Calculated properties

At the DD-PBE0 on HSE06 geometries level, Bi on In's site in bixbyite In2O3 (Ia-3) (charge +1, spin 1/2, on the In site with 6 O at a mean 2.19 Å, about C2 symmetry, nucleus: O with 3 In at 2.17 to 2.26 Å and 1 Bi at 2.23 Å, 2.23 Å from the atom with the most spin, mean of 2 alike) shows a ¹⁷O isotropic hyperfine coupling constant of -51.5 MHz, an electron–nuclear dipolar coupling constant T for ¹⁷O (A∥ = A_iso + 2T) of -17.5 MHz and a Voronoi spin population of the atom of 0.105 electrons.